DFT results

## Rh(CH$_{2}$CHCH$_{2}$)$_{3}$* + O* → Rh(CH$_{2}$CHCH$_{2}$)$_{2}$(CH$_{2}$CHCH)* + OH* on Rh(111)
RPBE//rev-vdW-DF2 results
remark: a lower path, on which other bonds change too, may exist; the barrier may be far too high, as the path may not begin at the reactant's lowest pose
E$_{act}$ vs. separately adsorbed reactants: 0.73 eV

## reaction Mo((CH3)3CN)2(N(CH3)2)2* + H* → Mo((CH3)3CN)2(N(CH3)2)* + HN(CH3)2* on Mo(321) precovered with 7.8 H per nm², surface cell area 1.67 nm²
rev-vdW-DF2 results
remark: this method missed its lab check on clean surfaces' barriers; the barrier may be too low, as DFT didn't follow the whole path; DFT didn't follow the whole path
E$_{act}$ vs. separately adsorbed reactants: 1.40 eV

## Ir(CH$_{2}$CHCH$_{2}$)$_{2}$* + O* → Ir(CH$_{2}$CHCH$_{2}$)* + CH$_{2}$CH(CH$_{2}$)O* on Ir(100)
RPBE//rev-vdW-DF2 results
remark: only an estimate, as no saddle converged
E$_{act}$ vs. separately adsorbed reactants: 2.81 eV

## reaction MoCp2* + H* → Mo(Cp)* + CpH* on Si-terminated hexagonal MoSi2(10-11)
rev-vdW-DF2 results
remark: this method missed its lab check; the surface itself rearranges; the path may rise further; only an estimate, as no saddle converged
E$_{act}$ vs. separately adsorbed reactants: 1.48 eV